First-principles data

B on C's site next to interstitial F in 4H-SiC in P63mc (4H polytype, charge 0, on the C site with 4 Si at 1.89 Å) was studied in r2SCAN (remark: such values missed their lab check), where its initial-state chemical shift of the C 1s binding energy with respect to the defect-free host, averaged over 2 atoms located 2.9 Å from the center of the defect equals 0.01 eV, its initial-state chemical shift of the C 1s binding energy with respect to the defect-free host, averaged over 2 atoms located 3.0 Å from the center of the defect equals -0.12 eV, its initial-state C 1s core-level binding energy shift relative to the pristine crystal for an atom 3.1 Å from the defect center equals 0.22 eV, its initial-state C 1s core-level binding energy shift relative to the pristine crystal for an atom 3.4 Å from the defect center equals -0.33 eV, its initial-state chemical shift of the C 1s binding energy with respect to the defect-free host, averaged over 2 atoms located 3.5 Å from the center of the defect equals -0.15 eV and its initial-state C 1s core-level binding energy shift relative to the pristine crystal for an atom 4.8 Å from the defect center equals 0.50 eV.
Within r2SCAN, O on C's site next to O on C's site in C in Fd-3m (charge -2) (remark: such values missed their lab check) is found to have an initial-state chemical shift of the C 1s binding energy with respect to the defect-free host, averaged over 4 atoms located 2.0 Å from the center of the defect of -0.28 eV, an initial-state chemical shift of the C 1s binding energy with respect to the defect-free host, averaged over 2 atoms located 2.2 Å from the center of the defect of -5.15 eV, an initial-state ΔEB(C 1s) w.r.t. perfect crystal (avg. of 4 atoms at r = 2.7 Å from defect center, lower-valued of 2 site types at this r) of -1.98 eV, an initial-state C 1s core-level binding energy shift relative to the pristine crystal, averaged over 4 atoms at 2.7 Å from the defect center (higher value of 2 inequivalent site types at that distance) of -1.65 eV, an initial-state ΔEB(C 1s) w.r.t. perfect crystal (avg. of 2 atoms at r = 3.2 Å from defect center, lower-valued of 2 site types at this r) of -1.88 eV and an initial-state C 1s core-level binding energy shift relative to the pristine crystal, averaged over 4 atoms at 3.2 Å from the defect center (higher value of 2 inequivalent site types at that distance) of -1.33 eV.